Computed values

At the r2SCAN with semicore states level, an O atom (bonded to 2 Ga and 1 Zn at 1.82 to 2.04 Å) in amorphous Ga-Zn mixed oxide with a molar Ga-to-Zn ratio of 5:1 (defect-free, melt-quenched sample 7) (remark: such values missed their lab check; a learned potential made the glass) shows a NQCC C_Q for ¹⁷O of 6.03 MHz. According to ωB97M-V/SMD//B3LYP-D4 with 12 explicit outer waters, the solution-phase equilibrium [Mn(C2H4NO2)(H2O)4]⁺ ⇄ [Mn(C2H4NO2)(OH)(H2O)3] + H⁺ (solvent: water) (ligand, in any protonation state: glycinate) (remark: this method missed its lab check; the method's mean absolute error on like measurements is 1.6 log units) has an acid dissociation constant (pKa) at 25 °C of 9.6 and a standard Gibbs free energy change for the reaction at 25 °C of 54.6 kJ mol⁻¹.